First-principles data

barium zinc tantalate (space group #164)
functional: DFT-r2SCAN
mass density: 7.91 g/cc
ΔE vs. competing phases: -46 meV per atom
E_coh: 6.35 eV per atom
lab value: density = 7.944 g/cm³ (perovskite, theoretical density from lattice constants)

ZnHfO3 (space group R3c)
functional: DFT-r2SCAN
volume: 11.5 Å3/atom

Bi12RuO20 (space group I23)
functional: DFT-HSE06
formation enthalpy: -1.07 eV per atom

Sr₄Ti₃O₁₀ (space group #139)
functional: DFT-r2SCAN
formation enthalpy: -3.43 eV per atom